Computed values

Within harmonic transition-state theory on RPBE//rev-vdW-DF2, the reaction Mo(C6H6)2* → Mo(cyclo[CCHCHCHCHCH])(C6H6)* + H* on Mo(110) precovered with 11.4 H per nm² (1.75 nm² cell) (remark: the barrier may be too high, as the path starts above the reactants' lowest state; any barrier to entering the layer is left out; may be too fast, as any rise to the separated fragments isn't counted) is found to have a log10 of the reactive sticking coefficient at 300 °C, neglecting site blocking by the layer of -9.8. Within harmonic transition-state theory on optB88-vdW//rev-vdW-DF2, the reaction HCOOH* → HCO* + OH* on Ru(0001) precovered with 1.9 (EtCp) per nm² (1.59 nm² cell) (remark: the same calculation in rev-vdW-DF2 missed its lab check on clean surfaces' barriers; any barrier to entering the layer is left out) is found to have a log10 of the reactive sticking coefficient at 300 °C, neglecting site blocking by the layer of 0.0.